When Au₆Si₃Sr₂ (space group No. 189) is calculated with r2SCAN meta-GGA, the formation enthalpy is -0.52 eV atom⁻¹.
We ran r2SCAN+rVV10 on C18H14N4 (space group P-1) and found that its formation enthalpy is 0.07 eV atom⁻¹.
When Li4Cu3AcF12 (space group Im-3) is calculated with r2SCAN+U, the formation enthalpy is -2.86 eV atom⁻¹.
When As₄Ba₃Mg₂ (space group No. 12) is calculated with r2SCAN+rVV10, the formation enthalpy is -1.21 eV atom⁻¹.
We ran r2SCAN meta-GGA on V3AlB4 (space group Pmmm) and found that its formation enthalpy is -0.72 eV atom⁻¹.
When Hf3TiIn (space group Cmcm) is calculated with r2SCAN meta-GGA, the formation enthalpy is -0.10 eV atom⁻¹.
We ran r2SCAN+rVV10 on C26H38N6Ni (space group C2/m) and found that its formation enthalpy is -0.07 eV atom⁻¹.
We ran r2SCAN meta-GGA on CaMg₃ (space group No. 225) and found that its formation enthalpy is -0.05 eV atom⁻¹.
We ran r2SCAN+U+rVV10 on BiCl₆NaV (space group No. 163) and found that its formation enthalpy is -1.51 eV atom⁻¹.
When Au₂Co₃Ga₈ (space group No. 65) is calculated with r2SCAN meta-GGA, the formation enthalpy is -0.17 eV atom⁻¹.
When C5H3N3OS (space group C2/c) is calculated with r2SCAN+rVV10, the formation enthalpy is 0.07 eV atom⁻¹.
We ran r2SCAN+rVV10 on BaLa₂Te₃ (space group No. 71) and found that its formation enthalpy is -1.89 eV atom⁻¹.
When B₂CoMg₂Rh₅ (space group No. 127) is calculated with r2SCAN meta-GGA, the formation enthalpy is -0.51 eV atom⁻¹.
We ran r2SCAN meta-GGA on GdN (space group No. 225) and found that its formation enthalpy is -1.78 eV atom⁻¹. Experimentally, it has a formation enthalpy of -331 kJ/mol (rock salt).
We ran r2SCAN+rVV10 on Cl₆Cs₂Rb₃Tl (space group No. 12) and found that its formation enthalpy is -2.09 eV atom⁻¹.
When AsSe₂Y₃ (space group No. 71) is calculated with r2SCAN meta-GGA, the formation enthalpy is -2.00 eV atom⁻¹.
We ran r2SCAN meta-GGA on Ir₅Sc₄Zn (space group No. 123) and found that its formation enthalpy is -0.96 eV atom⁻¹.
We ran r2SCAN meta-GGA on Ba₂O₁₀P₂Pu (space group No. 12) and found that its formation enthalpy is -2.97 eV atom⁻¹.
When AlLa₈Zn₂ (space group No. 12) is calculated with r2SCAN meta-GGA, the formation enthalpy is -0.18 eV atom⁻¹.
When Cu₁₁Mg₄O₁₅ (space group No. 6) is calculated with r2SCAN meta-GGA, the formation enthalpy is -1.31 eV atom⁻¹.
When NpP₂S₆ (space group No. 84) is calculated with r2SCAN+rVV10, the formation enthalpy is -0.82 eV atom⁻¹.
When Ti2NbO6 (space group P-31m) is calculated with r2SCAN+U, the formation enthalpy is -3.12 eV atom⁻¹.
When CCo₂Sc₂Sn₂ (space group No. 12) is calculated with r2SCAN meta-GGA, the formation enthalpy is -0.34 eV atom⁻¹.
We ran r2SCAN+rVV10 on K4PI (space group Pnma) and found that its formation enthalpy is -0.81 eV atom⁻¹.